We ran GFN1-xTB (tight binding) on SiSn (Amm2) and found that its average volume per atom is 26.0 Å³/atom.

We ran LDA on InScCO (R3̄m) and found that its average volume per atom is 13.4 Å³/atom.

When barium monoxide (P6₃/mmc) (starting from the wurtzite structure) is calculated with GGA-PBEsol, the average volume per atom is 24.1 Å³/atom.

We ran SCAN+rVV10 on Be₄CdS₂Se₃ (Imm2) (-1.5% axial strain in the [010] direction) and found that its average volume per atom is 17.6 Å³/atom.

When InAl4PAs4 (Cm) is calculated with HSE, the average volume per atom is 23.4 Å³/atom.

When GaCuZr₄ (I422) is calculated with GGA-PBEsol, the average volume per atom is 19.0 Å³/atom.

When TaHfTiGe₆ (P2) (pressurized to 3 GPa) is calculated with HSE, the average volume per atom is 16.0 Å³/atom.

When Sc2Ni2Ge (Immm) is calculated with PET-OMat-S (machine-learned potential), the average volume per atom is 15.9 Å³/atom.